Simulation summary

According to transition-state theory on rev-vdW-DF2//r2SCAN+rVV10 (no better than guessing on published processes), the initial uptake of PH3 with no inhibitor on bare Si(100), with buckled dimers (p(2×2)) versus amorphous Si2N2O with 1.7 NH2, 3.4 OH and 3.4 NH per nm² (precursor at 10 Pa) (remark: this method missed its lab check on sticking probabilities; first steps on ideal surfaces, not a film's selectivity; one patch of a glass that a learned potential made; the limits are for a further step that takes 1 s or no time; the slab has a lower form; this approach missed its lab check on selectivity; uptake on bare Si may be too low) has a lower limit of log10 of the uptake rate on bare Si over that on Si2N2O (400 °C) of 12.6, a lower limit of log10 of the uptake rate on bare Si over that on Si2N2O (500 °C) of 9.4, a lower limit of log10 of the uptake rate on bare Si over that on Si2N2O (600 °C) of 6.8, a upper limit of log10 of the uptake rate on bare Si over that on Si2N2O (400 °C) of 18.6, a upper limit of log10 of the uptake rate on bare Si over that on Si2N2O (500 °C) of 16.9 and a upper limit of log10 of the uptake rate on bare Si over that on Si2N2O (600 °C) of 15.4.